Simulation summary

Q: What does harmonic transition-state theory on r²SCAN+rVV10//rev-vdW-DF2 give for the dissociation of Al(Me-amd)I* into Al(Me-amd)* and I* on Al/Co-terminated CoAl(110) (Me-amd: N,N'-dimethylacetamidinate) (remark: the same calculation in rev-vdW-DF2 missed its lab check on barriers; the slab's lower magnetic state isn't used)?
A: The log10 of the backward rate constant in s⁻¹ (300 °C, per site at unit coverages) is 10.2.

Q: What does harmonic transition-state theory on rev-vdW-DF2 give for the reaction SiHOH* → SiOH* + H* on Ru(0001) (remark: this method missed its lab check on barriers; no saddle was found on the path)?
A: The log10 of the backward rate constant in s⁻¹ (300 °C, per site at unit coverages) is 11.2.

Task: estimate the harmonic transition-state theory on RPBE//rev-vdW-DF2 result for the reaction HI* → H* + I* on Si-terminated PtSi(011) (axes b < a < c) (remark: the saddle is mainly another motion than the bond's breaking).
Answer: log10 of the backward rate constant in s⁻¹ (300 °C, per site at unit coverages) -4.8 and log10 of the reaction probability per collision from the gas (300 °C) -4.4

Task: estimate the harmonic transition-state theory on RPBE//rev-vdW-DF2 result for the surface step TaCl5* + AlI2* → TaCl4* + AlClI2* on the aluminum-terminated (110) face of Al3Ta (remark: the program warned about an electronic state).
Answer: log10 of the backward rate constant in s⁻¹ (300 °C, per site at unit coverages) -1.0

Task: estimate the harmonic transition-state theory on r²SCAN+rVV10//rev-vdW-DF2 result for the reaction Ni(tmeda)(C2H4)Cl* → Ni(tmeda)Cl* + C2H4* on Al/Ni-terminated NiAl(110) (tmeda: tetramethylethylenediamine) (remark: the same calculation in rev-vdW-DF2 missed its lab check on barriers; only an estimate, as no saddle converged).
Answer: log10 of the backward rate constant in s⁻¹ (300 °C, per site at unit coverages) 7.6

Q: What does harmonic transition-state theory on RPBE//rev-vdW-DF2 give for the TiSi(210) surface reaction SiH2I2* → SiHI2* + H* (Si-terminated slab, cell edges b < c < a) (remark: a bond is so stretched that an adsorbate may be little more than its pieces; it probably has a faster way to split)?
A: The log10 of the backward rate constant in s⁻¹ (300 °C, per site at unit coverages) is 10.6.

Q: What does harmonic transition-state theory on RPBE//rev-vdW-DF2 give for the fragmentation of surface-bound Mo(HN(CH3)2)(NH) into Mo(NH) and HN(CH3)2 adsorbates on Mo/N-terminated beta-Mo2N(001) (remark: the program warned about an electronic state)?
A: The log10 of the backward rate constant in s⁻¹ (300 °C, per site at unit coverages) is 5.6.

Q: What does harmonic transition-state theory on rev-vdW-DF2 give for MoF4* → MoF3* + F* on the Si-terminated (10-11) surface of hexagonal MoSi2 (remark: this method missed its lab check on barriers; the surface itself rearranges; a bond is so stretched that an adsorbate may be little more than its pieces)?
A: The log10 of the backward rate constant in s⁻¹ (300 °C, per site at unit coverages) is -0.9.